First-principles data

Task: estimate the DFT-r2SCAN result for Zn2AsO4H (P1, #1).
Answer: crystal density 3.78 g/cm3, energy above the convex hull of competing phases 56 meV atom⁻¹ and cohesive energy per atom 3.83 eV/atom

Q: What does DFT-r2SCAN give for inverse spinel magnesium orthotitanate (Imma, #74)?
A: The crystal density is 3.56 g/cm3, the energy above the convex hull of competing phases is 26 meV atom⁻¹ and the cohesive energy per atom is 5.92 eV/atom.
As measured, Mg2TiO4 (Fd-3m) has a density of 3.52 g/cm³ (single crystal, synthetic octahedral crystals, specific gravity).